| Crystal | System | Theory | Remark | B vib. freq. (fixed host, min. of 3 modes) [cm-1] | B vib. freq. (fixed host, 2nd highest of 3 modes) [cm-1] | Highest of three vibrational eigenfrequencies with only the B atom free to move [cm-1] |
|---|---|---|---|---|---|---|
| subsurface interstitial B under the Al/Co-terminated CoAl(110) surface | 1.5 B atoms/nm², most stable site 2.15 to 4.3 Å deep | rev-vdW-DF2 | a whole plane shifted sideways, so it may depend on the slab's size | 592 | 614 | 857 |
| atomic B on the TiN(100) surface | 1.4 B atoms/nm², most stable site | rev-vdW-DF2 | - | 200 | 204 | 959 |